Q: What does DFT-r2SCAN give for Vac_{O}–H_{i} in α-Al2O3 (defect charge of -1) (remark: such values missed their lab check)?
A: The O 1s binding energy shift from the defect-free crystal in the initial-state approximation, for one atom 2.8 Å from the defect centre (lower value of 2 site types at this distance) is -0.64 eV, the initial-state O 1s core-level binding energy shift relative to the pristine crystal for an atom 2.8 Å from the defect center (higher value of 2 inequivalent site types at that distance) is -0.31 eV, the O 1s XPS binding energy shift from the pristine host (initial-state approximation, one atom 3.3 Å away from the defect center) is -0.79 eV and the O 1s XPS binding energy shift from the pristine host (initial-state approximation, one atom 3.8 Å away from the defect center) is -1.11 eV.

Task: estimate the DFT-r2SCAN result for Al_{Si}–Ge_{Si} in α-quartz SiO2 (defect charge of -1) (remark: such values missed their lab check).
Answer: O 1s XPS binding energy shift from the pristine host (initial-state approximation, one atom 0.7 Å away from the defect center) -1.77 eV, O 1s XPS binding energy shift from the pristine host (initial-state approximation, one atom 2.3 Å away from the defect center) -2.10 eV, O 1s XPS binding energy shift from the pristine host (initial-state approximation, one atom 2.4 Å away from the defect center) -0.77 eV, O 1s XPS binding energy shift from the pristine host (initial-state approximation, one atom 2.7 Å away from the defect center) -2.16 eV, O 1s XPS binding energy shift from the pristine host (initial-state approximation, one atom 2.8 Å away from the defect center) -0.74 eV and O 1s XPS binding energy shift from the pristine host (initial-state approximation, one atom 2.9 Å away from the defect center) -2.13 eV